First-principles data

α-quartz SiO2(0001) with a silanol number of 9.7 OH/nm² (all geminal), etch step (*O)Si(OH)3 + H2O(g) → *OH + Si(OH)4(g) (H2O breaking the last Si-O back bond; once the site has reacted with 1 H2O), 1.44 nm² cell by rev-vdW-DF2//r²SCAN+rVV10 (remark: r2SCAN+rVV10 missed its lab check on barriers; a better way to the gas may need less; a higher saddle may lie on the way) → effective barrier (largest energy rise from an earlier to a later state along the pathway, including desorption) 1.68 eV